DFT results

r2SCAN gives the 99Ru Mössbauer spectrum of Sr2RuH6 (space group #225) a Ru Mössbauer shift δ (w.r.t. Ru metal) of -0.20 mm/s and a quadrupole coupling eQV_zz at the Ru site of 0.00 mm/s.
r2SCAN gives Sc6CoP2 (space group P-62m) an interband ε2 at 3 eV of 9.5 and an interband ε2 at 5 eV of 8.5.
Experimentally, WO3 (P21/c) has a refractive index of 2.3, an electronic permittivity of 5 (300 K) and a size of the birefringence of 0.42 (single crystal, 298 K, maximum birefringence, modified Chaulnes method). r2SCAN shifted to the HSE06 gap predicts that tetragonal tungsten(VI) oxide (space group #130) has a refractive index in the long-wavelength limit of 2.35, an optical dielectric constant of 5.52, a refractive index at a wavelength of 589 nm of 2.52, a Δn(λ → ∞) of 0.214, a birefringence at 589 nm of 0.343 and a photon energy at which the direct absorption coefficient reaches 1 μm⁻¹ of 2.73 eV.
r2SCAN predicts that Y6As3PS2 (space group #12) has an interband ε2 at 0.5 eV of 3.7, an interband ε2 at 0.75 eV of 1.1, an interband ε2 at 1 eV of 0.59, an interband ε2 at 1.25 eV of 0.51, an interband ε2 at 1.5 eV of 0.46 and an interband ε2 at 2 eV of 3.4.
r2SCAN+rVV10 shifted to the HSE06 gap predicts that ordered Cs0.4Li0.6I (space group #12) has a refractive index in the long-wavelength limit of 1.83, an optical dielectric constant of 3.37, a refractive index at a wavelength of 589 nm of 1.88, a Δn(λ → ∞) of 0.009, a birefringence at 589 nm of 0.011 and an Abbe coefficient of 27.
r2SCAN predicts that Zr5SiBi3 (space group P63/mcm) has an average Bader volume of Zr of 17.0 Å³, an average Bader volume of Si of 21.8 Å³ and an average Bader volume of Bi of 30.8 Å³.
HSE06 gives Sc2CoAuC (space group #123) a calculated bandgap of 0.0 eV.
r2SCAN+U gives PaNpO4 (space group #166) a Np 5f electron count per atom (filled states) of 4.2, a mean energy of the filled neptunium 5f states measured from the valence band edge of -0.38 eV, an O 2p electron count per atom (filled states) of 4.6 and a mean energy of the filled oxygen 2p states measured from the valence band edge of -4.86 eV.
r2SCAN+rVV10 shifted to the HSE06 gap gives RbTl2PaCl8 (space group #10) a calculated blueshift of the absorption onset from the bandgap of 0.30 eV, a photon energy at which the direct absorption coefficient reaches 10 μm⁻¹ of 3.16 eV, an α at 589 nm (direct transitions only) of 0.00 per μm and an ideal PCE at 0.5 μm absorber thickness (direct transitions only) of 7.6 %.
r2SCAN predicts that Pr2ZrSe5 (space group #62) has an average volume per atom of 25 Å3/atom.
r2SCAN+rVV10 gives IrTe2Cl (space group #160) a m*_DOS (electrons) of 4.0 m_0, an effective conduction band density of states (300 K) of 2e+20 per cm³, a spacing of the two lowest CBs of 1.38 eV, a hole effective mass of 1.8 m_0, a mh* (DOS) of 3.2 m_0 and an effective valence band density of states (300 K) of 1.5e+20 per cm³.
r2SCAN gives LaMg4Zn8 (space group #139) a ρλ product along the least favorable axis of 23.5 ×10⁻¹⁶ Ω m².